formula & symmetry & theory & magnetic moment [Bohr magnetons per atom] \\
\hline
CsNbCl6 & R-3 & DFT (PBE) & 0.00 \\
CsClO$_{4}$·H$_{2}$O & #5 & r2SCAN+rVV10 & 0.00 \\
IrVO$_{4}$ & #4 & r2SCAN meta-GGA & 0.00 \\
Cs$_{2}$SrF$_{4}$ & #63 & DFT (PBEsol) & 0.00 \\
Sr$_{2}$NiCoO$_{6}$ & #139 & r2SCAN+U & 0.31 \\
Ca3PN & Pm-3m & r2SCAN meta-GGA & 0.00 \\
NbI$_{2}$Br & #12 & r2SCAN+rVV10 & 0.00 \\
RbScInSe$_{3}$ & #12 & HSE06 hybrid DFT & 0.00 \\
ScCrI$_{6}$ & #146 & r2SCAN+rVV10 & 0.38 \\
Cs12Fe2Mo4O21 & P1 & r2SCAN+U & 0.00 \\
CsCuCd$_{3}$Te$_{4}$ & #21 & r2SCAN+rVV10 & 0.00 \\
zirconium titanate (ZrTiO$_{4}$) & #13 & DFT (PBE) & 0.00 \\
Na2CuTaSe4 & I222 & r2SCAN meta-GGA & 0.00 \\
Cs$_{2}$Hg$_{3}$Te$_{4}$ & #132 & r2SCAN meta-GGA & 0.00 \\
RhSn & Pm-3m & DFT (PBE) & 0.00 \\
Pt$_{8}$Cu$_{5}$Al$_{2}$ & #82 & r2SCAN meta-GGA & 0.00 \\